With DFT-HSE06, we obtain for Ta2Ti3C2N3 [P-6m2] a net magnetic moment of 0.25 μB per atom.